Simulation summary

Within PBE, the (110) surface plane of In1 Mn1 Ni2 in No. 225 (d_slab = 6.4 Å) is found to have a workfunction of 4.51 eV. Within LDA, the (010) surface plane of Ge1 Ni2 Si1 in No. 11 (d_slab = 5.1 Å) is found to have a workfunction of 4.58 eV. Within vdW-DF-cx, the (010) surface of TaW in Cmmm (9.3 Å film) is found to have a workfunction of 4.44 eV. Within PBE+D3(BJ), an atomically thin sheet of Cu1 O2 Sn1 in No. 99 (1 ML) is found to have a workfunction of 5.10 eV. Within PBE, the (001) surface plane of FeB-type titanium monoboride (d_slab = 9.1 Å) is found to have a workfunction of 3.68 eV. The (10-10) surface of LaNiZn in P-62m (12.3 Å film) was studied in PBEsol, where its workfunction equals 2.77 eV. Within LDA, the (110) surface of Heusler VMn2Al in Fm-3m (8.1 Å film) (remark: doubtful) is found to have a workfunction of 5.01 eV. A sheet of FeCoO4 in P2/m (1 layer) was studied in r2SCAN+rVV10, where its workfunction equals 7.70 eV. Within LDA, the (010) surface plane of Ge2 Ni1 Pt1 in No. 26 (d_slab = 11.9 Å) is found to have a workfunction of 4.99 eV. The (001) surface plane of Co3 Ni2 Si10 in No. 12 (d_slab = 8.0 Å) was studied in LDA, where its workfunction equals 5.29 eV. Within PBEsol, Sn substituting for Ge in a sheet of Al2PbGeI2 (1 in 4) (remark: doubtful) is found to have a workfunction of 4.04 eV. The (110) surface of WMoSi4 in Cmme (3.9 Å film) was studied in r2SCAN, where its workfunction equals 5.04 eV.